| Compound | Space group | Method | Result |
|---|---|---|---|
| Hg2CrF8 | C2/m | r²SCAN+U+rVV10 | volume 13.9 Å³ per atom |
| Ni4Sc5Si6 | Immm, No. 71 | DFT-r2SCAN | electrons per atom (filled shells, Sc 3d) 2.0; band centre from the Fermi level (filled shells, Sc 3d) -2.23 eV; electrons per atom (filled shells, Ni 3d) 8.9; band centre from the Fermi level (filled shells, Ni 3d) -2.37 eV; electrons per atom (filled shells, Si 3p) 3.2; band centre from the Fermi level (filled shells, Si 3p) -3.40 eV |
| Ni2ZnSi2 | P-3m1 | DFT-r2SCAN | reflectance (450 nm) 50 %; reflectance (550 nm) 48 %; reflectance (633 nm) 46 %; reflectance (650 nm) 46 % |
| K2Ni(H2P2O7)2·2H2O | P-1, No. 2 | r²SCAN+U | field gradient Vzz (K) -1.90 ×10²¹ V/m²; field gradient's asymmetry (K) 0.39; quadrupole coupling size (K) 2.78 MHz; highest NQR line (K) 1.42 MHz; field gradient Vzz (Ni) -0.94 ×10²¹ V/m²; field gradient's asymmetry (Ni) 0.71 |
| Cs2GaNaP2 | Ibam, No. 72 | r²SCAN+rVV10 | mean electron effective mass 0.64 electron masses |
| As3O13Sr5 | P63/m, No. 176 | r²SCAN shifted to the HSE06 gap | refractive index at long wavelengths 1.68; electronic permittivity 2.81; refractive index at 589 nm 1.69; birefringence at long wavelengths 0.013; birefringence at 589 nm 0.016; Abbe number 51 |
| Nb2O7SrTl2 | C2/m, No. 12 | r²SCAN+rVV10 | mean Bader charge (Tl) 0.75 e; mean Bader charge (Sr) 1.64 e; mean Bader charge (Nb) 2.85 e; mean Bader charge (O) -1.26 e |
| Ag3Ni2O6Rh | C2/m, No. 12 | r²SCAN+U | plasma frequency 1.73 eV; rms Fermi velocity 1.97 ×10⁵ m/s; resistivity times mean free path 34.9 ×10⁻¹⁶ Ω m²; lowest plasma frequency 1.42 eV; highest plasma frequency 1.86 eV; resistivity times mean free path along best axis 30.3 ×10⁻¹⁶ Ω m² |
| BeCd3Te4 | P-43m, No. 215 | r²SCAN+rVV10 | shear modulus 17.6 GPa; Young's modulus 46.8 GPa; Poisson ratio 0.33; density 5.71 g/cm³; hydrostatic bulk modulus 46.4 GPa; universal anisotropy index 0.68 |
| Pd2PtB | Pmmn | DFT-r2SCAN | width of hyperbolic range 0.00 eV; mean interband ε2 from 800 to 2500 nm 33 |
| RuTiZr | Imma, No. 74 | DFT-r2SCAN | interband ε2 (3 eV) 21; interband ε2 (5 eV) 12 |
| Al2La5Ru3 | I213, No. 199 | DFT-r2SCAN | nearest neighbours (Ru–Al) 2.63 Å; nearest neighbours (La–Ru) 2.80 Å |
| BaO6PdRu | P312, No. 149 | DFT-r2SCAN | site moments (Ru) 1.03 μB |
| Sc3SbP | Pmmn | DFT-r2SCAN | states at Fermi level with spin-orbit coupling 0.55 per eV per atom |
| AcGeO4Rb | P21/m, No. 11 | DFT-r2SCAN | distance to the next valence band 0.09 eV |
| AlNb2Zn3 | R-3m, No. 166 | DFT-r2SCAN | wavelength (dip in reflectance) 650 nm; reflectance (dip in reflectance) 48 % |